Calculated properties

compound; symmetry; case; method; remark; formation energy [eV]
Sr2MnFeO6; P4/mmm; neutral O vacancy (next to 1 Fe and 1 Mn), 40-atom cell, from the pure elements; r2SCAN; -; 1.42
Pb7Se6Te; P-1; neutral Se vacancy (site 2 of 3), 28-atom cell, from the pure elements; r2SCAN; -; 2.53
V6IrAl intermetallic; Pm-3; neutral iridium-site vacancy, pure-element reservoirs, 32-atom supercell; PET-OMAD-S (machine-learned potential); -; 4.96
VMo2 intermetallic; I4/mmm; neutral hydrogen interstitial, supercell size: 27 atoms, chemical potential limit: Mo-rich; r2SCAN; -; 0.12
Ta2Nb5Pd intermetallic; I4/mmm; neutral niobium-on-palladium antisite, pure-element reservoirs, 32-atom supercell; PBEsol; -; 0.60
Al2Co2RhIrMn2; P-4m2; neutral manganese-on-rhodium antisite, pure-element reservoirs, 32-atom supercell; PET-OMat-S (machine-learned potential); -; 1.02
CuAgIrY3Mg3; P3; neutral carbon interstitial, pure-element reservoirs, 27-atom supercell; rMS-RPBEl; doubtful: it includes the strain energy of another functional's geometry; 0.71
LaScPd2 intermetallic; P4/mmm; neutral lanthanum-site vacancy, pure-element reservoirs, 32-atom supercell; optB88-vdW; doubtful: it includes the strain energy of another functional's geometry; 0.83